Calculated properties

Calculations on the reaction [C6H6N]* + Hf(OiPr)4 → OiPr* + [C6H6N]Hf(OiPr)3 (Hf(OiPr)4 = tetraisopropoxohafnium) at a full inhibitor layer of aniline (bound by aniline → C6H6N* + ½ H2; 5.4 per nm²) on bare Cu(111) slab (1.48 nm² supercell) with r2SCAN+rVV10 (remark: a surface atom is drawn up, over an unknown barrier; an inhibitor lifts off the surface, over an unknown barrier; an unconfirmed saddle) yield a Bader charge of the reacting Cu atom at the transition state of 0.58 e, a Bader charge of the reacting N atom at the transition state of -1.29 e, a Bader charge of the reacting Hf atom at the transition state of 2.56 e and a Bader charge of the reacting O atom at the transition state of -1.17 e.
Calculations on the reaction O-H* + Ti(NMe2)4 → O-Ti(NMe2)3* + HNMe2 (Ti(NMe2)4 = tetrakis(dimethylamido)titanium) at a full inhibitor layer of acetic acid (bound by AcOH + OH* → C2H3O2* + H2O; 3.4 per nm²), less one molecule per cell, on amorphous SiO2 with 4.1 OH per nm² (1.45 nm² cell) with HSE06-D3(BJ)//r2SCAN+rVV10 (remark: not checked against measurements; one patch of a glass that a learned potential made; the slab has a lower form) yield a reaction energy (from the separated reactants to the adsorbed products) of -1.57 eV.
Calculations on a shorted metal-insulator-metal capacitor with CoAl(110) electrodes and a wurtzite GaN(0001) dielectric (monodomain ferroelectric 8 cation layers thick, CsCl-type CoAl constrained to its in-plane lattice, abrupt interfaces) with spin-polarized r2SCAN+rVV10 on geometries relaxed without spin (remark: the same calculation in r2SCAN+rVV10 missed its lab check; sensitive to spin; includes any change in the interface's bonding) yield a change in the electron barrier on polarization switching (pointing away from the electrode minus toward it) of -1.02 eV.
Calculations on the surface reaction Ti(CH₃)₂(ads) + H(ads) → Ti(CH₃)(ads) + CH₄(ads) on Si-terminated C49 TiSi₂(021) (a < c < b setting) with RPBE//rev-vdW-DF2 (remark: this method puts whole depositions too far uphill; a bond is so stretched that an adsorbate may be little more than its pieces) yield a reaction energy (each species adsorbed separately) of -0.48 eV.
With rev-vdW-DF2, we obtain for SiCl₃N(CH₃)₂(ads) → N(CH₃)₂(ads) + SiCl₃(ads) on TaSi₂(101̄2) with Si termination (remark: not checked against measurements) a reaction energy (each species adsorbed separately) of -0.87 eV.
With ωB97M-V/SMD//B3LYP-D4 with no outer waters, we obtain for aqueous-phase [Zr(C₆H₅O₇)(OH)(H₂O)₄] (square antiprismatic, singlet, ligand bound by 1 alcohol O and 2 carboxyl O, protonated at carboxyl O; ligand, in any protonation state: citrate) a Wiberg bond order from Zr to the ligand's alcohol O of 0.69, a lowest Wiberg bond order from Zr to the ligand's carboxyl O of 0.44, a highest Wiberg bond order from Zr to the ligand's carboxyl O of 0.45, a Wiberg bond order from Zr to hydroxide of 0.79, a lowest Wiberg bond order from Zr to water of 0.28 and a highest Wiberg bond order from Zr to water of 0.33.
Calculations on the surface reaction HCOOH(ads) → CHOH(ads) + O(ads) on Ru(0001) precovered with 1.3 ethylcyclopentadienyl groups per nm² (surface cell area 1.59 nm²) with optB88-vdW//rev-vdW-DF2 (remark: the same calculation in rev-vdW-DF2 missed its lab check on clean surfaces' barriers) yield an activation barrier from the adsorbed reactant of 0.61 eV.
Calculations on the aqueous cleavage of the Si-H bond of SiH(SiH3)2-H (a cluster model of silicon) by OH⁻ (4 further explicit waters, etchant at 1 mol/L, an alternative to the lowest path found, associative path) with r2SCAN-D4/SMD//B3LYP-D4 (remark: this method missed its lab check) yield a Gibbs energy barrier at 25 °C (largest rise from the reactants or any minimum reached first) of 62.9 kJ/mol.